When Au₂Cu₃NiGa₂ (space group Amm2, No. 38) (lattice fixed to that of Au₂Cu₃NiSn₂) is calculated with DFT-r2SCAN, the mean distance to the nearest neighbour is 2.615 Å and the mean distance from the Ga site to its 12 nearest neighbours is 2.809 Å.
We ran r²SCAN+rVV10 on C₃₄H₁₆ (space group P2₁/c, No. 14) (biaxially strained by -0.75% in the (001) plane) and found that its hole mass (harmonic mean over directions) is 2.372 m_e, its energy relative to the unstrained cell is 0.066 meV/atom and its mean in-plane stress, positive in tension is -0.171 GPa.